- amorphous InGaZnO4 of low density (5.53 g/cm³), Ga atom (bonded to 4 O at 1.82 to 1.87 Å) (the higher in coupling of 2 such), defect-free, quenched sample 8: HSE06 on r2SCAN geometries (remark: such values missed their lab check; a learned potential made the glass) quadrupole coupling C_Q of ⁷¹Ga 15.5 MHz